Crystal & Space group & System & Theory & Adsorption energy of intact H$_2$ (r²SCAN) [eV] \\
\hline
K$_2$(N$_3$)Br(102) surface & P4/mbm & - & DFT (r2SCAN) & -0.08 \\
GaAlN2 & I-42d & (110) surface & DFT (r2SCAN) & -0.20 \\